* LaBiIn2O6 (Pmn21), -0.5% biaxial strain in the (010) plane: HSE06 calculated energy gap 4.1 eV
* monoclinic InAl5As5Sb (#8): DD-r2SCANH calculated energy gap 1.8 eV
* rhombohedral Ni4In3Sn3Sb2 (#160): PBEsol E_f -0.2 eV/atom
* rhombohedral Hf3ZrO8 (#166): r2SCAN electron band mass 1.27 mₑ